Relaxed structures from a DFT study of these cases:
- an N vacancy with added 2 H near the interface of Al2O3 on GaN(0001)
- an N vacancy near the interface of Al2O3 on GaN(0001)

They can include metastable forms and reference structures, such as a clean host or a free molecule. Learned potentials proposed many of the starting structures, and made any amorphous part.

A periodic cell (Al52Ga75H6N74O79, charge +3), relaxed in HSE06:
286
Lattice="11.4785 0 0 -0.4415 11.47 0 -0.3313 -0.3754 23.6772" pbc="T T T"
N 7.856 5.498 0.047
N 0.792 10.098 0.039
N 8.735 2.46 0.112
N 2.529 4.003 0.051
N 10.941 4.786 0.1
N 6.539 0.176 0.225
N 0.332 1.694 0.185
N 4.753 6.262 0.162
N 6.961 8.554 0.155
N 3.906 9.373 0.174
N 1.68 7.067 0.285
N 10.033 7.835 0.294
N 9.152 10.894 0.279
Ga 5.162 1.487 0.644
Ga 2.157 2.197 0.663
Ga 10.467 3.012 0.743
Ga 7.35 3.738 0.653
Ga 4.311 4.464 0.719
Ga 1.212 5.211 0.725
Ga 2.546 10.634 0.711
Ga 8.298 0.735 0.833
Ga 9.57 6.001 0.774
Ga 6.56 6.75 0.752
Ga 3.513 7.584 0.754
Ga 0.313 8.383 0.779
Ga 5.674 9.836 0.797
Ga 10.957 11.35 0.774
Ga 8.676 9.094 0.867
N 5.191 1.447 2.653
N 2.107 2.213 2.658
N 10.503 2.979 2.713
N 7.397 3.733 2.672
N 4.303 4.493 2.705
N 1.222 5.255 2.732
N 9.613 6.018 2.746
N 6.529 6.789 2.73
N 3.453 7.569 2.746
N 2.541 10.627 2.705
N 10.952 11.38 2.733
N 8.29 0.695 2.771
N 0.345 8.34 2.769
N 8.726 9.094 2.805
N 5.653 9.859 2.75
Ga 1.677 7.048 3.031
Ga 6.512 0.192 3.341
Ga 3.439 0.958 3.287
Ga 0.35 1.705 3.331
Ga 8.724 2.488 3.346
Ga 5.645 3.217 3.307
Ga 2.558 3.972 3.327
Ga 7.838 5.497 3.337
Ga 4.776 6.259 3.326
Ga 3.883 9.374 3.322
Ga 10.925 4.749 3.357
Ga 10.04 7.798 3.362
Ga 6.957 8.569 3.379
Ga 0.793 10.133 3.361
Ga 9.176 10.89 3.378
N 6.518 0.185 5.303
N 3.433 0.969 5.27
N 0.35 1.7 5.307
N 8.739 2.473 5.314
N 5.641 3.232 5.284
N 2.539 4.001 5.307
N 10.943 4.763 5.327
N 7.852 5.517 5.302
N 4.743 6.287 5.297
N 10.077 7.799 5.331
N 6.966 8.582 5.335
N 3.867 9.357 5.295
N 0.796 10.11 5.329
N 9.189 10.88 5.339
H 1.686 7.1 5.503
Ga 2.572 10.679 5.843
Ga 8.289 0.686 5.95
Ga 5.201 1.457 5.928
Ga 7.406 3.737 5.942
Ga 4.323 4.491 5.927
Ga 6.551 6.79 5.946
Ga 5.664 9.885 5.944
Ga 11.375 -0.058 5.986
Ga 2.101 2.188 5.96
Ga 10.487 2.946 5.974
Ga 9.598 6.019 5.974
Ga 3.588 7.614 5.996
Ga 0.216 8.451 6.049
Ga 8.727 9.104 5.969
Ga 1.172 5.066 6.066
H 2.17 9.547 7.595
N -0.097 -0.081 7.944
N 8.287 0.673 7.902
N 5.154 1.418 7.879
N 2.088 2.18 7.923
N 10.52 2.958 7.93
N 7.408 3.731 7.89
N 4.307 4.498 7.863
N 9.604 6.015 7.914
N 6.537 6.807 7.886
N 3.425 7.577 7.897
N 8.779 9.085 7.915
N 5.664 9.875 7.889
N 2.511 10.485 7.854
N 1.217 5.262 7.96
N 0.359 8.328 7.951
Ga 8.734 2.452 8.545
Ga 5.639 3.223 8.504
Ga 4.784 6.268 8.509
Ga 7.001 8.6 8.528
Ga 6.522 0.2 8.564
Ga 3.433 1.001 8.618
Ga 2.585 3.967 8.57
Ga 10.877 4.742 8.614
Ga 7.834 5.515 8.57
Ga 1.68 7.049 8.612
Ga 10.04 7.766 8.614
Ga 3.986 9.329 8.612
Ga 9.162 10.884 8.592
Ga 0.328 1.68 8.655
Ga 0.63 10.113 8.742
N 5.627 3.241 10.416
N 4.782 6.311 10.414
N 6.992 8.662 10.447
N 6.488 0.24 10.496
N 3.389 0.9 10.522
N 8.744 2.451 10.47
N 2.599 3.965 10.506
N 7.811 5.526 10.52
N 10.071 7.746 10.544
N 3.863 9.366 10.499
N 9.22 10.88 10.528
N 0.339 1.63 10.631
N 10.876 4.742 10.56
N 1.699 7.024 10.56
N 0.786 10.012 10.627
Ga 1.222 5.206 11.033
Ga 7.389 3.709 11.057
Ga 4.383 4.542 11.09
Ga 6.515 6.864 11.094
Ga 3.496 7.572 11.113
Ga 8.774 9.106 11.119
Ga 5.654 9.922 11.103
Ga 8.281 0.675 11.182
Ga 5.157 1.51 11.172
Ga 2.114 2.204 11.226
Ga 10.467 2.927 11.172
Ga 2.54 10.595 11.241
Ga 9.526 6.014 11.304
Ga 0.329 8.212 11.302
Ga -0.532 11.281 11.362
H 8.319 0.614 12.717
O 1.098 5.032 12.847
O 6.598 7.407 12.838
O 4.78 1.932 12.92
O 7.311 3.344 12.862
O 4.784 4.771 12.916
O 3.902 7.508 12.892
O 9.091 8.959 12.931
O 5.322 10.013 12.891
O 1.833 2.453 13.041
O 10.39 3.008 13.085
O 9.038 6.135 13.14
O -0.248 10.715 13.125
O 2.549 10.819 13.092
O 0.236 7.836 13.169
Al 8.152 7.677 13.693
Al 5.6 3.284 13.754
Al 0.503 3.596 13.811
Al 5.307 8.402 13.832
Al 8.709 2.903 13.908
Al 4.061 6.07 13.921
Al 0.856 6.375 13.973
Al 4.147 10.916 13.97
Al 10.571 9.2 14.116
Al 1.133 11.114 14.355
Al 2.838 2.378 14.529
O 8.667 1.323 14.749
O 2.463 6.18 14.75
O -0.273 5.221 14.838
Al 9.349 5.739 14.931
O 6.974 8.634 14.859
O 5.546 0.491 15.008
O 4.129 3.563 14.99
O 4.261 9.436 14.984
O 5.099 6.874 15.064
O 9.638 7.629 15.105
O 3.072 0.709 15.19
O 0.442 0.758 15.24
O 6.678 2.977 15.21
O 8.97 4.032 15.182
O 0.7 9.576 15.235
O 9.448 10.26 15.235
O 1.369 3.126 15.347
Al 10.161 0.517 15.399
Al 7.04 1.173 15.594
O 7.542 5.961 15.67
Al 7.966 9.652 15.95
Al 6.511 7.336 16.14
Al 7.457 4.235 16.284
Al 4.522 0.846 16.505
Al 2.466 6.512 16.49
Al -0.116 5.133 16.644
O 7.258 11.103 16.562
Al 0.635 2.017 16.663
Al 4.328 3.951 16.721
Al 4.092 9.178 16.674
O 10.328 1.542 16.824
O 0.756 6.63 16.782
O 2.635 8.219 16.854
Al 0.962 8.979 16.881
O 9.758 5.833 16.971
Al 9.597 7.611 17.04
O 7.961 8.288 17.092
O 6.157 1.453 17.204
O 3.802 2.357 17.274
O 5.904 4.524 17.349
O 3.199 5.202 17.412
O 5.337 8.064 17.362
O 10.743 8.897 17.442
O 0.106 3.643 17.525
O 3.993 10.767 17.474
O 8.494 3.841 17.774
Al 9.498 2.455 18.044
Al 7.129 0.361 18.079
O 1.514 1.428 18.155
O 1.534 9.823 18.46
Al 9.056 5.362 18.711
O 8.483 1.168 18.764
Al 3.271 2.309 18.958
O 9.681 7.199 19.015
Al 5.066 7.683 19.071
Al 10.282 9.336 19.109
Al 1.538 -0.036 19.188
Al 5.878 4.636 19.172
O 5.908 10.79 19.259
O -0.629 11.045 19.296
Al 0.31 3.47 19.379
O 2.145 3.676 19.415
Al 2.915 5.33 19.371
O 4.636 6.014 19.42
O 1.639 6.643 19.429
O 8.694 10.125 19.403
Al 4.095 10.654 19.366
O 10.54 2.219 19.481
O 10.681 4.949 19.512
O 3.74 8.815 19.456
O 3.386 0.593 19.604
Al 1.928 8.446 19.646
Al 9.863 0.513 19.688
O 4.803 3.271 19.66
O 7.514 5.203 19.705
Al -0.22 6.674 19.836
Al 7.114 9.688 19.874
O 6.489 8.1 19.953
O 0.093 8.512 20.092
O 1.578 -0.293 21.133
O 0.521 3.601 21.318
O 3.027 5.164 21.307
O 3.978 10.628 21.331
O 9.326 0.642 21.421
O 6.72 2.076 21.358
Al 5.233 2.938 21.521
O 5.795 4.762 21.544
O 2.024 8.633 21.476
Al 3.161 0.455 21.65
O 3.414 2.28 21.555
O 8.938 3.856 21.586
Al 7.586 5.126 21.627
O 10.786 6.332 21.582
O 7.236 9.756 21.648
O 8.01 6.913 21.736
Al 0.467 9.589 21.745
Al 2.235 3.639 21.802
O 4.827 7.64 21.758
O 10.028 9.264 21.771
Al 8.335 2.133 21.893
Al 10.589 4.52 21.86
Al 6.626 8.068 21.88
Al 4.478 5.893 21.961
Al 3.658 9.003 21.973
Al 9.613 7.531 22.133
Al 8.761 10.48 22.126
H -0.027 1.3 22.843
H 6.247 -0.229 22.883
H 1.342 6.725 22.94
N 3.09 0.514 23.649
N 5.259 2.866 23.658

A periodic cell (Al52Ga75H6N74O79, charge +2, net moment 1 μB), relaxed in HSE06:
286
Lattice="11.4785 0 0 -0.4415 11.47 0 -0.3313 -0.3754 23.6772" pbc="T T T"
N 7.885 5.492 0.032
N 0.795 10.095 0.029
N 8.755 2.464 0.109
N 2.533 4.005 0.052
N 10.964 4.788 0.106
N 6.987 8.56 0.133
N 6.559 0.193 0.207
N 0.345 1.692 0.195
N 4.775 6.261 0.157
N 3.924 9.388 0.171
N 1.711 7.074 0.287
N 10.055 7.833 0.289
N 9.165 10.894 0.277
Ga 5.17 1.486 0.652
Ga 2.164 2.202 0.683
Ga 7.366 3.737 0.655
Ga 4.318 4.452 0.697
Ga 1.231 5.226 0.75
Ga 6.598 6.754 0.721
Ga 3.54 7.594 0.739
Ga 2.542 10.649 0.693
Ga 8.316 0.741 0.837
Ga 10.484 3.014 0.755
Ga 9.593 6.001 0.783
Ga 0.337 8.378 0.797
Ga 5.709 9.852 0.765
Ga 10.969 11.346 0.789
Ga 8.701 9.093 0.869
N 5.189 1.434 2.655
N 2.11 2.223 2.671
N 10.514 2.981 2.718
N 7.401 3.73 2.67
N 4.307 4.456 2.671
N 1.239 5.272 2.736
N 9.636 6.015 2.747
N 6.595 6.792 2.686
N 5.705 9.886 2.71
N 2.522 10.658 2.669
N 10.965 11.373 2.743
N 8.308 0.701 2.769
N 3.54 7.596 2.753
N 0.366 8.334 2.77
N 8.743 9.094 2.8
Ga 1.708 7.057 3.129
Ga 4.884 6.18 3.223
Ga 3.924 9.507 3.238
Ga 3.429 0.965 3.33
Ga 5.652 3.197 3.318
Ga 7.872 5.488 3.348
Ga 6.535 0.208 3.356
Ga 0.355 1.7 3.353
Ga 8.735 2.49 3.361
Ga 2.554 3.983 3.354
Ga 10.942 4.747 3.383
Ga 10.054 7.797 3.383
Ga 6.975 8.575 3.378
Ga 0.801 10.12 3.398
Ga 9.187 10.889 3.393
Ga 3.457 7.568 5.045
N 4.79 6.249 5.212
N 3.869 9.403 5.228
N 6.506 0.177 5.308
N 3.402 0.934 5.296
N 0.339 1.682 5.318
N 8.719 2.463 5.32
N 5.616 3.223 5.283
N 2.502 4.028 5.324
N 10.906 4.73 5.341
N 7.831 5.512 5.304
N 10.025 7.795 5.339
N 6.944 8.584 5.324
N 9.178 10.874 5.345
N 0.78 10.05 5.352
H 1.192 6.896 5.748
Ga 5.173 1.442 5.947
Ga 7.385 3.731 5.95
Ga 4.295 4.497 5.926
Ga 6.528 6.799 5.947
Ga 11.375 -0.087 6.004
Ga 8.275 0.676 5.964
Ga 2.088 2.194 5.985
Ga 10.474 2.93 5.988
Ga 9.578 6.009 5.985
Ga 8.706 9.099 5.978
Ga 5.632 9.868 5.957
Ga 2.53 10.624 5.979
Ga 1.125 5.141 6.098
Ga 0.196 8.372 6.091
H 3.279 7.627 7.086
N 8.277 0.661 7.912
N 5.156 1.447 7.889
N 2.078 2.203 7.937
N 10.499 2.944 7.943
N 7.394 3.736 7.895
N 4.29 4.516 7.862
N 9.586 6.016 7.928
N 6.511 6.811 7.883
N 8.738 9.085 7.923
N 5.602 9.874 7.896
N 2.515 10.622 7.919
N -0.087 -0.103 7.953
N 1.186 5.245 8.015
N 0.312 8.313 7.992
N 3.372 7.572 8.091
Ga 8.714 2.444 8.549
Ga 5.619 3.228 8.507
Ga 4.773 6.271 8.526
Ga 6.951 8.615 8.53
Ga 6.496 0.202 8.559
Ga 3.406 0.935 8.592
Ga 0.33 1.666 8.649
Ga 2.566 3.965 8.583
Ga 10.854 4.728 8.628
Ga 7.816 5.52 8.57
Ga 10.012 7.78 8.63
Ga 3.854 9.412 8.6
Ga 9.176 10.875 8.593
Ga 1.59 7.035 8.679
Ga 0.776 10.096 8.655
N 5.613 3.257 10.425
N 4.765 6.318 10.432
N 6.47 0.247 10.498
N 3.38 0.924 10.539
N 8.723 2.453 10.477
N 2.587 3.975 10.525
N 7.793 5.533 10.524
N 6.969 8.667 10.452
N 3.837 9.382 10.514
N 9.204 10.883 10.532
N 0.329 1.634 10.634
N 10.852 4.739 10.58
N 1.669 7.023 10.616
N 10.047 7.75 10.564
N 0.789 10.016 10.601
Ga 1.202 5.201 11.048
Ga 7.374 3.715 11.059
Ga 4.366 4.551 11.1
Ga 6.498 6.871 11.096
Ga 3.476 7.588 11.12
Ga 8.751 9.113 11.119
Ga 5.623 9.927 11.089
Ga 8.262 0.672 11.178
Ga 5.133 1.522 11.171
Ga 2.108 2.208 11.227
Ga 10.452 2.919 11.171
Ga 2.522 10.62 11.241
Ga 9.509 6.017 11.304
Ga 0.31 8.241 11.304
Ga -0.528 11.27 11.322
H 8.296 0.623 12.715
O 6.589 7.403 12.846
O 4.783 1.946 12.932
O 7.304 3.368 12.874
O 4.765 4.781 12.931
O 1.084 5.027 12.865
O 3.89 7.511 12.903
O 9.074 8.969 12.938
O 5.329 10.004 12.894
O 1.821 2.455 13.056
O 10.377 3.004 13.093
O 9.023 6.138 13.149
O -0.25 10.712 13.109
O 2.549 10.841 13.11
O 0.216 7.852 13.189
Al 8.144 7.681 13.69
Al 5.592 3.301 13.755
Al 0.49 3.588 13.812
Al 5.3 8.392 13.828
Al 8.701 2.907 13.905
Al 4.036 6.076 13.934
Al 0.833 6.379 13.97
Al 4.157 10.898 13.957
Al 10.566 9.212 14.099
Al 1.125 11.141 14.334
Al 2.826 2.401 14.542
O 8.648 1.33 14.754
O -0.299 5.234 14.843
O 2.435 6.199 14.768
Al 9.333 5.741 14.931
O 6.967 8.629 14.867
O 5.524 0.484 15.012
O 4.114 3.585 15.005
O 4.252 9.427 14.985
O 5.088 6.87 15.073
O 9.633 7.629 15.115
O 3.037 0.746 15.229
O 0.415 0.784 15.203
O 6.657 2.981 15.222
O 8.965 4.027 15.192
O 0.703 9.621 15.245
O 9.442 10.257 15.234
Al 10.14 0.514 15.386
O 1.347 3.147 15.367
Al 7.019 1.174 15.592
O 7.531 5.954 15.675
Al 7.962 9.648 15.952
Al 6.504 7.331 16.139
Al 7.456 4.23 16.294
Al 4.497 0.847 16.503
Al 2.43 6.5 16.514
Al -0.151 5.088 16.643
O 7.25 11.102 16.558
Al 0.62 1.993 16.653
Al 4.336 3.96 16.732
Al 4.073 9.166 16.671
O 10.321 1.484 16.842
O 0.746 6.536 16.872
O 2.598 8.22 16.861
Al 0.972 9.072 16.894
O 9.736 5.831 16.98
Al 9.61 7.614 17.032
O 7.966 8.286 17.098
O 6.143 1.445 17.204
O 3.806 2.369 17.289
O 5.912 4.526 17.367
O 3.222 5.216 17.429
O 5.326 8.061 17.363
O 10.762 8.898 17.446
O 0.027 3.59 17.527
O 3.977 10.76 17.468
O 8.496 3.831 17.782
Al 9.527 2.458 18.041
Al 7.134 0.369 18.074
O 1.502 1.422 18.15
O 1.551 9.853 18.477
Al 9.063 5.362 18.707
O 8.484 1.178 18.764
Al 3.288 2.323 18.972
O 9.699 7.217 19.021
Al 5.07 7.686 19.072
Al 10.276 9.315 19.119
Al 1.531 -0.019 19.205
Al 5.891 4.64 19.186
O 5.905 10.795 19.25
O -0.629 11.03 19.314
Al 0.308 3.461 19.382
O 2.141 3.682 19.396
Al 2.925 5.331 19.373
O 4.649 6.018 19.443
O 8.691 10.126 19.383
Al 4.091 10.661 19.355
O 10.544 2.206 19.5
O 10.696 4.954 19.496
O 1.665 6.65 19.455
O 3.747 8.819 19.456
O 3.389 0.606 19.606
Al 1.938 8.451 19.649
Al 9.86 0.505 19.68
O 4.812 3.278 19.672
O 7.529 5.209 19.708
Al -0.198 6.671 19.824
O 6.497 8.104 19.946
Al 7.114 9.696 19.864
O 0.112 8.513 20.091
O 1.583 -0.281 21.139
O 0.532 3.602 21.315
O 3.04 5.156 21.31
O 3.984 10.638 21.324
O 9.33 0.635 21.418
O 6.74 2.087 21.351
Al 5.249 2.94 21.531
O 5.814 4.766 21.542
O 2.037 8.648 21.479
O 3.42 2.289 21.55
O 8.962 3.857 21.582
Al 7.609 5.125 21.63
O 10.804 6.329 21.575
O 7.243 9.763 21.636
Al 3.168 0.465 21.651
O 8.028 6.915 21.727
Al 0.472 9.594 21.743
Al 2.24 3.641 21.816
O 4.839 7.647 21.756
O 10.031 9.262 21.755
Al 8.355 2.136 21.891
Al 10.608 4.522 21.874
Al 4.493 5.897 21.948
Al 6.645 8.071 21.866
Al 3.672 9.014 21.969
Al 9.632 7.527 22.131
Al 8.768 10.479 22.127
H 6.268 -0.19 22.865
H -0.012 1.295 22.853
H 1.371 6.731 22.943
N 3.099 0.527 23.641
N 5.276 2.861 23.645

A periodic cell (Al52Ga75H6N74O79, net moment 1 μB), relaxed in HSE06:
286
Lattice="11.4785 0 0 -0.4415 11.47 0 -0.3313 -0.3754 23.6772" pbc="T T T"
N 7.873 5.498 0.038
N 0.803 10.083 0.041
N 8.745 2.457 0.111
N 2.538 3.998 0.06
N 10.952 4.779 0.104
N 4.774 6.257 0.13
N 6.979 8.556 0.148
N 3.926 9.389 0.149
N 6.55 0.183 0.227
N 0.344 1.683 0.195
N 1.7 7.059 0.235
N 10.063 7.831 0.296
N 9.164 10.887 0.282
Ga 5.167 1.489 0.673
Ga 2.164 2.195 0.702
Ga 7.361 3.74 0.673
Ga 4.316 4.477 0.74
Ga 3.523 7.587 0.737
Ga 2.557 10.631 0.73
Ga 10.48 3.004 0.764
Ga 1.226 5.226 0.757
Ga 9.587 6.002 0.801
Ga 6.567 6.751 0.763
Ga 0.36 8.352 0.835
Ga 5.686 9.838 0.809
Ga 10.974 11.334 0.802
Ga 8.31 0.731 0.85
Ga 8.7 9.082 0.888
N 3.515 7.597 2.646
N 5.187 1.453 2.664
N 2.113 2.205 2.675
N 10.501 2.964 2.714
N 7.395 3.735 2.675
N 4.3 4.507 2.709
N 1.22 5.236 2.695
N 6.546 6.792 2.724
N 5.676 9.87 2.743
N 2.547 10.629 2.695
N 10.965 11.363 2.743
N 8.297 0.692 2.775
N 9.622 6.018 2.754
N 0.401 8.302 2.792
N 8.75 9.085 2.812
Ga 1.774 7.006 3.232
Ga 3.434 0.941 3.341
Ga 5.634 3.23 3.332
Ga 4.773 6.293 3.348
Ga 3.894 9.375 3.333
Ga 6.514 0.197 3.363
Ga 0.354 1.693 3.359
Ga 8.722 2.485 3.368
Ga 2.543 3.983 3.359
Ga 10.937 4.74 3.379
Ga 7.847 5.505 3.362
Ga 10.086 7.796 3.412
Ga 6.972 8.574 3.398
Ga 0.812 10.104 3.409
Ga 9.186 10.883 3.403
H 2.298 6.914 4.768
N 6.51 0.204 5.312
N 3.41 0.95 5.302
N 0.332 1.695 5.32
N 8.699 2.46 5.324
N 5.613 3.249 5.294
N 2.502 4.005 5.327
N 10.855 4.685 5.327
N 7.835 5.528 5.315
N 4.745 6.327 5.309
N 6.967 8.598 5.342
N 3.898 9.425 5.283
N 0.774 10.121 5.349
N 10.071 7.821 5.36
N 9.175 10.886 5.352
Ga 5.172 1.464 5.945
Ga 7.385 3.748 5.949
Ga 4.285 4.536 5.926
H 0.916 6.768 5.913
Ga 6.519 6.808 5.95
Ga 3.422 7.67 5.924
Ga 11.377 -0.076 6.001
Ga 8.271 0.68 5.966
Ga 2.089 2.2 5.98
Ga 10.457 2.924 5.984
Ga 1.098 5.143 6.047
Ga 9.601 6.03 5.972
Ga 8.741 9.095 5.979
Ga 5.649 9.894 5.952
Ga 2.538 10.635 5.973
Ga 0.341 8.367 6.099
N 8.275 0.666 7.919
N 5.159 1.454 7.894
N 2.08 2.196 7.941
N 10.494 2.944 7.947
N 7.397 3.742 7.9
N 4.292 4.513 7.871
N 9.593 6.021 7.926
N 6.523 6.817 7.895
N 3.397 7.565 7.886
N 8.743 9.092 7.931
N 5.611 9.881 7.901
N 2.516 10.631 7.925
N -0.091 -0.091 7.959
N 1.19 5.222 8.012
N 0.304 8.339 8.036
Ga 8.713 2.449 8.545
Ga 5.617 3.239 8.501
Ga 4.748 6.3 8.484
Ga 6.956 8.62 8.516
Ga 3.841 9.362 8.537
Ga 6.492 0.202 8.554
Ga 3.41 0.931 8.585
Ga 0.331 1.672 8.639
Ga 2.563 3.966 8.566
Ga 10.868 4.736 8.607
Ga 7.823 5.529 8.558
Ga 1.645 7.049 8.572
Ga 10.027 7.788 8.617
Ga 0.777 10.104 8.649
Ga 9.178 10.879 8.586
N 5.616 3.258 10.428
N 4.766 6.32 10.41
N 6.972 8.671 10.448
N 6.469 0.249 10.5
N 3.385 0.927 10.542
N 8.722 2.456 10.481
N 2.59 3.972 10.522
N 7.796 5.535 10.522
N 3.834 9.374 10.479
N 9.203 10.887 10.534
N 0.33 1.639 10.637
N 10.852 4.742 10.575
N 1.682 7.025 10.564
N 10.044 7.751 10.566
N 0.791 10.028 10.606
Ga 1.207 5.213 11.007
Ga 7.375 3.721 11.052
Ga 4.365 4.558 11.077
Ga 6.496 6.874 11.068
Ga 3.473 7.585 11.084
Ga 8.754 9.113 11.105
Ga 5.613 9.923 11.058
Ga 8.261 0.673 11.171
Ga 5.134 1.525 11.165
Ga 2.11 2.213 11.216
Ga 10.455 2.926 11.154
Ga 2.529 10.617 11.22
Ga 9.512 6.019 11.288
Ga 0.324 8.236 11.255
Ga -0.526 11.275 11.311
H 8.293 0.635 12.71
O 1.084 5.031 12.841
O 6.58 7.394 12.833
O 4.793 1.938 12.938
O 7.304 3.377 12.876
O 4.753 4.777 12.924
O 3.879 7.508 12.885
O 9.065 8.97 12.933
O 5.321 9.995 12.875
O 1.826 2.459 13.056
O 10.38 3.004 13.089
O 9.018 6.137 13.146
O -0.258 10.715 13.107
O 2.551 10.844 13.105
O 0.218 7.856 13.169
Al 5.591 3.306 13.746
Al 8.135 7.677 13.668
Al 0.495 3.592 13.793
Al 5.291 8.383 13.804
Al 8.707 2.907 13.891
Al 4.023 6.076 13.917
Al 0.827 6.38 13.941
Al 4.162 10.89 13.941
Al 10.564 9.207 14.074
Al 1.122 11.143 14.316
Al 2.823 2.406 14.542
O 8.644 1.332 14.75
O -0.301 5.238 14.829
O 2.422 6.202 14.759
Al 9.328 5.742 14.922
O 6.963 8.622 14.856
O 5.52 0.472 15.011
O 4.111 3.587 15.007
O 4.25 9.42 14.975
O 5.079 6.865 15.058
O 9.637 7.628 15.11
O 0.408 0.789 15.18
O 3.028 0.756 15.235
O 6.647 2.979 15.226
O 8.963 4.024 15.186
O 0.706 9.631 15.24
O 9.441 10.25 15.223
Al 10.136 0.507 15.368
O 1.338 3.153 15.365
Al 7.013 1.172 15.586
O 7.52 5.945 15.67
Al 7.962 9.638 15.94
Al 6.496 7.325 16.125
Al 7.456 4.223 16.294
Al 4.49 0.842 16.5
Al 2.418 6.489 16.508
O 7.251 11.092 16.547
Al 0.613 1.974 16.639
Al -0.165 5.062 16.628
Al 4.345 3.957 16.734
Al 4.066 9.155 16.662
O 10.317 1.449 16.838
O 2.58 8.215 16.846
O 0.746 6.487 16.901
Al 0.972 9.099 16.891
O 9.727 5.825 16.962
Al 9.613 7.609 17.027
O 7.966 8.278 17.085
O 6.144 1.432 17.201
O 3.813 2.366 17.296
O 5.92 4.516 17.379
O 3.234 5.218 17.417
O 5.321 8.052 17.353
O 10.767 8.897 17.441
O -0.018 3.557 17.513
O 3.973 10.751 17.458
O 8.502 3.82 17.776
Al 9.554 2.458 18.029
Al 7.146 0.361 18.067
O 1.486 1.398 18.124
O 1.55 9.856 18.474
Al 9.064 5.357 18.697
O 8.492 1.179 18.754
Al 3.314 2.329 18.988
O 9.699 7.214 19
Al 5.072 7.683 19.07
Al 10.275 9.308 19.12
Al 1.529 -0.017 19.206
Al 5.897 4.64 19.208
O 5.907 10.791 19.242
O -0.632 11.022 19.32
Al 0.31 3.461 19.379
O 2.137 3.678 19.353
Al 2.927 5.324 19.369
O 4.65 6.016 19.43
O 3.744 8.816 19.43
O 8.685 10.12 19.364
Al 4.088 10.658 19.35
O 10.553 2.198 19.504
O 10.706 4.954 19.46
O 1.673 6.646 19.458
O 3.385 0.605 19.589
Al 1.937 8.449 19.648
Al 9.857 0.501 19.681
O 4.815 3.273 19.676
O 7.542 5.211 19.705
Al -0.198 6.665 19.813
O 6.501 8.101 19.938
Al 7.114 9.692 19.868
O 0.111 8.5 20.082
O 1.583 -0.28 21.14
O 0.54 3.619 21.305
O 3.052 5.133 21.291
O 3.981 10.636 21.305
O 9.319 0.628 21.414
O 6.733 2.081 21.351
O 3.411 2.282 21.536
O 5.821 4.766 21.515
O 2.042 8.657 21.463
Al 5.247 2.939 21.559
O 8.96 3.851 21.577
Al 7.613 5.13 21.65
O 10.785 6.317 21.555
O 7.245 9.759 21.636
Al 3.165 0.458 21.674
O 8.03 6.921 21.728
O 4.838 7.646 21.733
O 10.033 9.261 21.747
Al 2.242 3.639 21.847
Al 0.48 9.594 21.766
Al 8.345 2.131 21.903
Al 10.606 4.514 21.896
Al 4.495 5.893 21.949
Al 6.642 8.069 21.889
Al 3.674 9.016 21.976
Al 9.638 7.525 22.147
Al 8.769 10.475 22.141
H 6.254 -0.212 22.885
H -0.007 1.284 22.853
H 1.335 6.717 22.895
N 3.099 0.518 23.648
N 5.265 2.869 23.651
